Within r²SCAN+rVV10//rev-vdW-DF2, the loss of one O atom from adsorbed HCOOH to the Mo(321) surface, leaving CHOH* and O*, at a chlorine precoverage of 7.2 atoms per nm² (simulation cell of 1.11 nm² in the surface plane) (remark: not checked against measurements; the layer rearranges into a higher form than its reference, and a lower one may exist) is found to have a reaction energy E_rxn, non-interacting separate adsorbates of -1.00 eV.

Within rev-vdW-DF2//r²SCAN+rVV10, the reaction Zr-O-H* + SiH3(NiPr2) → Zr-O-SiH3* + HNiPr2 (next cycle's ligand exchange; following O-H* + ZrCl4 → O-ZrCl3* + HCl and then O-ZrCl3* + H2O → O-ZrCl2(OH)* + HCl and then O-ZrCl2(OH)* + H2O → O-ZrCl(OH)2* + HCl and then O-ZrCl(OH)2* + H2O → O-Zr(OH)3* + HCl; the grafted Zr is bonded to one O and one OH of the surface) on (101) surface of α-cristobalite SiO2 with 4.9 Q³ silanols per nm² (periodic cell with a 1.63 nm² cross section) (remark: not checked against measurements) is found to have an E(pre-reaction complex) − E(surface) − E(gas-phase reactant) of -0.94 eV and a reaction energy from separated reactants to separated products of -0.74 eV.

A C atom (in C4H12NSi; bonded to 2 H, N and C; C-N 1.48 Å, C-C 1.52 Å) of the adsorbed product of the step O-H* + SiH2(NEt2)2 → O-SiH2(NEt2)* + HNEt2 on hydroxylated m-HfO2(-111) surface with terminal OH, bridging OH and H2O coverages of 2.3, 2.3 and 2.3 nm⁻² (adsorbate coverage of 0.76 per nm²) was studied in HSE06 ΔSCF on r²SCAN+rVV10 geometries (remark: its lab check passed, but had no case like this; the product may have lower forms), where its C 1s core-level binding energy (CLBE, from the surface's pre-adsorption vacuum level, aligned to one measured peak) equals 290.80 eV.

interstitial H near the interface of Si3N4 on the polar faces of GaN (2.5 Å into GaN from interface 2, N face (000-1) of GaN against Si3N4, bonded to 1 N at charge +1 and to 2 Ga at charge -1) was studied in HISS (remark: one site in one model; the H stays a proton, with its electrons on the stack's own atoms; the same calculation in HSE06 missed its lab check), where its effective correlation energy U_eff at charge state 0 equals -0.49 eV.

Within r²SCAN, V_O defect in the interface region of a-Al2O3 on a-SiO2 (5.2 Å deep in a-Al2O3, measured from interface 1) (remark: one site in one model; a metastable level in HSE06; the glass itself may hold the carrier; the same calculation in HSE06 missed its lab check) is found to have a (-1/-2) charge transition level above the VBM of amorphous Al2O3 of 4.04 eV.

an intermediate of the gas-phase protolysis PtF6 + HBr → PtBrF5 + HF (triplet, whose only reacting bonds are the old Pt-F and the new H-F) was studied in ωB97X-D3(BJ), where its S − S(separated reactants) at 298 K and 1 bar equals -99.9 J/(mol K), its r(F-Br) for the shorter additional inter-reactant bond equals 2.29 angstrom, its F–Br Mayer bond order (shorter extra bond linking the reactants) equals 0.36, its r(F-Br) for the longer additional inter-reactant bond equals 2.31 angstrom, its Mayer BO (F-Br, longer additional reactant–reactant bond) equals 0.34 and its Hirshfeld partial charge summed over the first reactant's atoms equals -0.56 e.

The N_i–S_Ru defect pair in Ru in #194 (96-atom host supercell) was studied in r²SCAN (remark: not checked against measurements; the interaction reaches far, so further shells and periodic images may matter), where its binding energy of the lowest-energy configuration found (positive = attractive) equals 0.986 eV.

Within PBEsol ΔSCF on r²SCAN+rVV10 geometries, a C atom (bonded to H and 2 C; one of 4 alike) of intact adsorbed MgCp2 on hydroxylated monoclinic ZrO2(-111), with 4.5 bridging OH per nm² (coverage 0.75 per nm²) (remark: not checked against measurements; partly dissociated, with a bond stretched by over 18%; a bond of the surface opens) is found to have a C 1s core-level shift with respect to C bound to H, 2 C and Mg in gas-phase magnesocene of -2.12 eV.

Within rev-vdW-DF2, SiHCl2 adsorbed on Co/Si-terminated CoSi(100) precovered with 2.6 acac per nm² (1.56 nm² cell, acac: acetylacetonate) (remark: this method missed its lab check on clean surfaces; the clean surface's cell may differ in width) is found to have an adsorption energy difference from the bare surface (positive if weaker) of 0.50 eV.

An O atom (neighbours Ga at 1.84 Å (which has 4 O), Zn at 2.01 Å (3 O), Zn at 2.07 Å (4 O), In at 2.23 Å (6 O); 2.29 Å from the defect) at an O vacancy (charge +2; the missing O was bonded to 1 Ga and 2 Zn; nearest metals Zn at 2.0 Å, Ga at 2.4 Å, Zn at 2.7 Å, Zn at 2.8 Å and Ga at 3.3 Å) in amorphous indium gallium zinc oxide with an atomic ratio of In:Ga:Zn = 2:1:3 was studied in r²SCAN ΔSCF (remark: not checked against measurements; a learned potential made the glass; includes a lasting rearrangement of the glass; without the cell's charged background, about 0.2 eV higher per unit of positive charge), where its EB(O 1s) − ⟨EB(O 1s, defect-free film)⟩ equals 0.46 eV.

Co at a substitutional site in diamond (C) (total spin moment of 1 μB in the 0 charge state and 2 μB in the -1 charge state) was studied in HISS (remark: such values missed their lab check), where its emission linewidth at 0 K for hole capture by the -1 charge state equals 0.26 eV.

the O2* → 2O* step on Rh(111) precovered with hexafluoroacetylacetonate (hfac) at 1.3 per nm² (1.57 nm² cell, hfac: hexafluoroacetylacetonate) was studied in optB88-vdW//rev-vdW-DF2 (remark: not checked against measurements), where its reaction energy E_rxn, non-interacting separate adsorbates equals -2.61 eV.

An O atom (bonded to 1 In and 2 Ga at 1.86 to 2.15 Å) in a-InGaZnO4 model prepared by cooling at 3 K/ps (defect-free, melt-quenched sample 6) was studied in r²SCAN with semicore states (remark: such values missed their lab check; a learned potential made the glass), where its C_Q(¹⁷O) equals 4.01 MHz.

In substituting for Si at the C-core basal-plane 90° Shockley partial in SiC in #186 (4H polytype, Burgers vector 1/3⟨1-100⟩, line along ⟨11-20⟩, glide plane (0001), core structure: glide set, with the single-period reconstruction, one defect per 12.3 Å of line) was studied in HSE06 on r²SCAN geometries (remark: the same calculation in r2SCAN missed its lab check in Si), where its defect–dislocation binding energy at EF = EV + 0.51 eV, positive for attraction equals 1.52 eV and its defect–dislocation binding energy at EF = EV + 2.61 eV, positive for attraction equals 1.10 eV.

A defect pair of an interstitial H atom and Al-site Zr in aluminum nitride AlN (q = +1, S = 1/2, approximate Cs symmetry) was studied in r²SCAN on HSE06 geometries (remark: this charge is never the stable one), where its total spin population on the Al atoms equals 0.06 electrons, its total spin population on the H atoms equals 0.48 electrons, its total spin population on the N atoms equals 0.44 electrons and its total spin population on the Zr atoms equals 0.02 electrons.

Within r²SCAN, an O vacancy near the interface of SiO2 on Si0.75Ge0.25(110) strained to Si (distance to interface 1 = 2.4 Å, in a-SiO2, Si coordination number 2) (remark: one site in one model; one charge is only metastable; not converged with the cell's size; the same calculation in HSE06 missed its lab check) is found to have an Et − Ev (+2/+1), Si0.75Ge0.25 of -0.16 eV and an Et − Ev (+2/0), Si0.75Ge0.25 of -1.49 eV.

Within RPBE, a single Nb adatom at an A step (with a square microfacet) of Ir(111) is found to have an E(step foot) − E(terrace) of -1.288 eV.

Within LAK on r²SCAN geometries, an H atom (neighbours In at 1.71 Å (which has 4 O), In at 2.33 Å (4 O); nearest O at 2.33 and 2.59 Å) at an O vacancy holding one H (charge -1; as H on metal; the missing O was bonded to 2 In and 1 Ga; nearest metals In at 1.6 Å, Ga at 1.8 Å, In at 2.5 Å, Ga at 3.1 Å and Ga at 3.3 Å) in non-crystalline In-Ga oxide of metal composition In:Ga = 1:2 (remark: such values missed their lab check, which had only other elements; a learned potential made the glass; metals trap two of the electrons, and in HSE06 such forms are almost never as stable as charge +1) is found to have a C_Q(²H) of 0.072 MHz and an electric field gradient asymmetry parameter of 0.13.

Within rev-vdW-DF2//r²SCAN+rVV10, Sn(NMe2)4 adsorbed on bare rutile TiO2(110) (intact molecule, surface coverage 0.87 nm^-2) (remark: not checked against measurements; depends on the slab's thickness; at best metastable, as a reacted form is lower in r2SCAN+rVV10) is found to have an Ead (negative values indicate attraction to the surface) of -1.70 eV.

Mg/Mo co-substituted Pca2₁ HfO2 (Mg on 3.12% of cation sites, Mo on 3.12% of cation sites) (zero stress, single Hf30MgMoO64 SQS cell, homogeneous polarization switching with polar and spacer layers interchanged) was studied in r²SCAN+rVV10, where its mean anion shift relative to the cation sublattice equals 0.561 angstrom and its effective charge of an anion over its travel equals -1.96 e.

the surface reaction Rh(CH2CHCH2)(CO)2* → Rh(CH2CHCH2)(CO)* + CO* on the (011) face of MnP-type RhSi (lattice axes ordered b < a < c) with Si termination and 12.6 preadsorbed Si per nm² (simulation cell of 1.58 nm² in the surface plane) was studied in harmonic transition-state theory on optB88-vdW//rev-vdW-DF2 (remark: the same calculation in rev-vdW-DF2 missed its lab check on clean surfaces' barriers; the barrier may be too high, as the path starts above the reactants' lowest state; the search may have missed a lower arrangement of the layer; may be too fast, as any rise to the separated fragments isn't counted), where its log10 of the fraction of gas-phase collisions with the surface that lead to reaction at 300 °C equals 0.0.

the aqueous Zn–Se oxidation reaction between Br2 and the Zn(OH)(H2O)2–SeH molecular cluster model of ZnSe (multistep oxidation in 1 M etchant with 3 extra explicit solvent waters) was studied in r²SCAN-D4/SMD//B3LYP-D4 (remark: this method missed its lab check; the change with temperature is unreliable; the metal has fewer neighbors than in many solids, so may react far more easily than its film; the metal may hold too few waters; ωB97M-V's barriers on metals are below measured ones), where its base-10 logarithm of the per-bond Eyring rate in s⁻¹ at 80 °C and an etchant concentration of 1 mol L⁻¹ equals 9.2.

Within HSE, Si-site Bi in beta-Si3N4 in #176 (charge 0, spin 1/2, about Cs symmetry, nucleus: N with 2 Si at 1.67 to 1.69 Å and 1 Bi at 2.11 Å, with the most spin, mean of 2 alike) (remark: this charge is never the stable one) is found to have an isotropic ¹⁴N hfcc of 57.7 MHz, a ¹⁴N anisotropic hyperfine constant b (A∥ = a + 2b) of 12.2 MHz, a CQ(¹⁴N) of -2.36 MHz, an asymmetry parameter η of 0.54, a ∫(ρ↑ − ρ↓) dV over the atom's Voronoi cell of 0.223 electrons and a Ns↑ − Ns↓ in the atom's PAW sphere of 0.021 electrons.

Within HSE06-D3(BJ)//r²SCAN+rVV10, the reaction O-H* + AlMe3 → O-AlMe2* + CH4 (first ligand exchange) on GaN (0001) terminated by OH on 75% of the top Ga sites and H2O on the other 25% (1.05 nm² slab cell) (remark: r2SCAN+rVV10 missed its lab check on barriers; other bonds change too; the polar slab has an unscreened field) is found to have an activation energy from the adsorbed state of 0.42 eV.

An O atom (of a hydroxyl; neighbours Ga at 1.95 Å (which has 4 O), In at 2.20 Å (5 O), In at 2.35 Å (6 O); H at 0.990 Å; 0.99 Å from the defect) at interstitial H (charge +1; as a hydroxyl; nearest metals Ga at 2.4 Å, In at 2.5 Å, In at 2.8 Å, In at 2.9 Å and In at 3.0 Å) in amorphous indium gallium zinc oxide with an atomic ratio of In:Ga:Zn = 3:2:1 was studied in HSE06 on r²SCAN geometries (remark: such values missed their lab check; a learned potential made the glass; the sign means little, as η is near 1), where its C_Q(¹⁷O) equals -4.61 MHz and its electric field gradient asymmetry parameter equals 0.91.

hydrogen loss from adsorbed CH2OH (CH2OH* → CHOH* + H*) on the Mo/Si-terminated (110) slab of tetragonal MoSi2 was studied in rev-vdW-DF2 (remark: this method missed its lab check), where its forward activation barrier from the adsorbed reactant equals 0.73 eV.

Cu at a substitutional site in Ge (at the measured lattice, charge -2, spin 1/2, about Cs symmetry, nucleus: Cu with 4 Ge at 2.30 to 2.35 Å, part of the defect, 2.35 Å from the atom with the most spin) was studied in PBEsol on HSE06 geometries (remark: transition-metal guests' couplings missed their lab check; probably depends on the cell's size; sensitive to the k-mesh; much of the isotropic part may be the PAW potential's error; rough, as it's sensitive to the k-mesh; the orbital term is left out, and may be large), where its A_iso(⁶³Cu) equals -5.84 MHz.

Within r²SCAN with semicore states, an O atom (bonded to 1 In and 2 Ga at 1.84 to 2.18 Å) (the lower in coupling of 2 such) in non-crystalline In-Ga oxide of metal composition In:Ga = 1:1 (defect-free, melt-quenched sample 7) (remark: such values missed their lab check; a learned potential made the glass) is found to have a C_Q(¹⁷O) of 4.71 MHz.

Within ωB97M(2) with measured sublimation enthalpies, the conversion of gaseous W(C6H6)2 + 6 H2O2 into solid W and gaseous C6H6 + 6 CO2 + 9 H2 (remark: the same calculation in ωB97M-V missed its lab check) is found to have a 298 K reaction enthalpy of -18.69 eV.

An O atom (bonded to 4 In at 2.17 to 2.31 Å) in amorphous In2O3 (a-In2O3) (defect-free, melt-quenched sample 6) was studied in LAK on r²SCAN geometries (remark: such values missed their lab check; a learned potential made the glass), where its C_Q(¹⁷O) equals -1.62 MHz.

Within HSE, Ga vacancy near the pseudomorphic In0.5Ga0.5As/InP(001) interface (5.2 Å into the In0.5Ga0.5As from interface 1, site bonded to 4 As) (remark: one site in one model; one charge is only metastable; the defect moves or rebonds away from this site; not converged with the cell's size; this method missed its lab check; includes rebonding) is found to have an ET,vert(+2→+1) − EV(In0.5Ga0.5As) of 0.06 eV, an ionic relaxation energy in charge state +1 after a vertical transition from charge state +2 of 0.57 eV and a ΔQ = (Σ mi ΔR_i²)^½ between charge states +2 and +1 of 33.1 amu^½ Å.

A defect pair of Al-site Y and Al-site Ge in α-Al2O3 in #167 (charge 0, spin 1/2, about C3 symmetry, nucleus: O with 4 Al at 1.86 to 2.00 Å, 4.73 Å from the atom with the most spin, mean of 3 alike) was studied in DD-PBE0 on HSE06 geometries (remark: this charge is never the stable one), where its isotropic hyperfine interaction with the oxygen-17 nucleus equals -3.84 MHz, its ¹⁷O dipolar hyperfine coupling T (A∥ = a_iso + 2T) equals -0.57 MHz, its ¹⁷O quadrupolar coupling constant CQ equals 2.54 MHz and its ∫(ρ↑ − ρ↓) dV over the atom's Voronoi cell equals 0.004 electrons.